Computed values

amorphous SiO2 surface bearing 4.1 OH per square nanometre, etch step (*O)3SiF + HCl(g) → (*O)2SiClF + *OH (HCl breaking the Si-O back bond), reactant-state bonds at one Si centre: r(Si–F) = 1.58 Å, r(Si–O) = 1.60/1.61/1.63 Å, cell area = 1.45 nm² / ωB97M-V//r²SCAN+rVV10 with a CCSD(T) cluster correction (remark: not checked against measurements; one patch of a glass that a learned potential made; one site of one small amorphous model; the reference surface relaxed to a lower form; the surface is metastable, as it has a lower form) / ΔE_ads before reaction (negative if bound) -0.26 eV / E(product) − E(separated reactants) -0.62 eV
otherwise H-covered Si(001)-2×1, reaction H2O(g) → OH* + H* (dissociative adsorption) at the two atoms of one dimer (bare Si and bare Si), 2.36 nm² cell / HSE06-D3(BJ)//r²SCAN+rVV10 with a ωB97M-V cluster correction (remark: not checked against measurements) / adsorption energy of the reactant before it reacts (negative values mean binding) -0.82 eV / energy of the product relative to the separated reactants -2.83 eV